First-principles data

formula  case  method  remark  result
Al(CH$_{2}$CHCH$_{2}$)Cl$_{2}$ adsorbed on the Al/Rh-terminated RhAl(110) surface  -  rev-vdW-DF2  -  shortest Al–Rh bond length between adsorbate and surface 2.49 Å; nearest-neighbor distance from adsorbate Al to surface Al 2.86 Å; shortest C–Rh bond length between adsorbate and surface 2.24 Å; shortest Cl–Rh bond length between adsorbate and surface 2.54 Å; longest carbon-carbon bond length in the adsorbate 1.50 Å; aluminum–carbon bond length in the adsorbate 2.05 Å
adsorbed AlH$_{2}$(acac) on the rhodium (111) surface  acac: acetylacetonate  rev-vdW-DF2  some starts fell apart, so it may be short-lived  shortest Al–Rh bond length between adsorbate and surface 2.37 Å; shortest O–Rh bond length between adsorbate and surface 2.08 Å; shortest C–Rh bond length between adsorbate and surface 2.17 Å; shortest H–Rh bond length between adsorbate and surface 1.65 Å; longest carbon-carbon bond length in the adsorbate 1.52 Å; d$_{max}$(C-O) within the adsorbate 1.42 Å